Formula  Symmetry  Functional  Formation energy [eV per atom]
CaYAuTe3  Cmcm, #63  PET-MAD-S 1.6 (machine-learned potential)  -1.34
ZnAgSb  P4/nmm  HSE06 hybrid DFT  0.02